Calculated properties

Compound & Symmetry & Case & Functional & Remark & Result \\
\hline
gas-phase reaction AuMe3(PMe3) + H2O → AuMe2(OH)(PMe3) + CH4 & - & - & ωB97M-V//PBE0-D3(BJ) & not checked against measurements; the barrier from the reactants' complex may be much higher & single-step enthalpy of the transition state relative to separated reactants at 298 K 132.3 kJ/mol; single-step Gibbs energy of the transition state relative to separated reactants at 298 K and 1 bar 175 kJ/mol; single-step Gibbs energy of the transition state relative to separated reactants at 500 K and 1 bar 204 kJ/mol; single-step Gibbs energy of the transition state relative to separated reactants at 700 K and 1 bar 233 kJ/mol \\
one Cu atom filling a monovacancy 4.5 Å beneath the Pd(111) surface & - & - & r2SCAN+rVV10 on rescaled rev-vdW-DF2 geometries & the same calculation in rev-vdW-DF2 missed its lab check on pure metals & formation energy of substitutional Cu on the Pd site (referenced to the elemental solids) -0.27 eV \\
[GeF5(OH)]2− in water & - & octahedrally coordinated, singlet spin state & B3LYP-D4/C-PCM with no outer waters & - & O–H bond length of the H with the most positive partial charge 0.968 Å; vibrational ZPE 62.1 kJ/mol; Ge coordination number 6 \\
amorphous In-Ga-Zn oxide (In:Ga:Zn = 1:1:2) & - & mean spectrum of 8 random O atoms, defect-free, quenched sample 2, 1 eV broadening, energy scale calibrated to ZnO's measured peak & r2SCAN with half a core hole & not checked against measurements; a learned potential made the glass & absorption cross-section at the only O K-edge peak 1.02 Mb \\
zinc-blende SiGe & F-43m, cubic & Si monovacancy adjacent to a P substitutional on Ge, an ordered alloy, charge +1, atom: Ge with 3 Si at 2.40 to 2.47 Å, 2.1 Å from the defect & r2SCAN & - & QTAIM atomic charge of Ge in the ground state -0.19 e \\
gaseous GeBrI⁻ & - & doublet, anion of: bromoiodogermylene & ωB97X-D3(BJ) & - & Ge–Br distance 2.461 Å; Ge–I distance 2.658 Å; angle between the Ge–Br and Ge–I bonds 98 degrees \\
In-Ga-Zn oxide (amorphous, 2:1:1 metal atomic ratio) & - & O atom (bonded to 2 In and 1 Ga at 1.82 to 2.13 Å), quenched structure 3, no defects & HSE06 on r2SCAN geometries & such values missed their lab check; a learned potential made the glass & ¹⁷O quadrupolar coupling constant C_Q 6.40 MHz \\
gaseous Mo(CO)4(NH3)⁻ & - & doublet, anion of: amminetetracarbonylmolybdenum & ωB97X-D3(BJ) & - & Mo partial atomic charge (Hirshfeld) 0.09 e; least positive Hirshfeld partial charge among the CO ligands -0.34 e; highest Hirshfeld charge on any carbonyl ligand -0.30 e; net Hirshfeld charge on coordinated NH₃ 0.18 e; Hirshfeld ρ_s(Mo) 0.38; minimum Hirshfeld spin population on a single CO ligand -0.02 \\